Simulation summary

Within r2SCAN+rVV10, a neutral Sb atom on Si's site in Cl/Si(001)-(2×1) (2.36 nm² cell) is found to have a mean length of the Sb atom's bonds to the host (in the sixth atomic layer) of 2.56 Å, a mean length of the Sb atom's bonds to the host (in the ninth atomic layer) of 2.55 Å and a mean length of the Sb atom's bonds to the host (in the top atomic layer, without that site's Cl) of 2.63 Å.
A neutral Sb atom on As's site in clean (001) surface of GaAs in the c(4×4)α reconstruction (1.28 nm² cell) was studied in r2SCAN+rVV10, where its mean length of the Sb atom's bonds to the host (in the top atomic layer) equals 2.67 Å, its mean length of the Sb atom's bonds to the host (in the second atomic layer (a fourfold site)) equals 2.64 Å, its mean length of the Sb atom's bonds to the host (in the second atomic layer (a fourfold site next to two anions)) equals 2.66 Å, its mean length of the Sb atom's bonds to the host (in the second atomic layer (a threefold site)) equals 2.63 Å, its mean length of the Sb atom's bonds to the host (in the second atomic layer (a threefold site next to one anion)) equals 2.65 Å and its mean length of the Sb atom's bonds to the host (in the fourth atomic layer) equals 2.60 Å.
Within r2SCAN+rVV10, the reaction Sb (adatom) + As (top layer) → Sb (top layer) + As (adatom) (incorporation of an adatom) on AlAs(110) clean surface (1.36 nm² cell) is found to have a mean length of the Sb atom's bonds to the host (as an adatom) of 2.95 Å and a mean length of the Sb atom's bonds to the host (in the top layer) of 2.64 Å.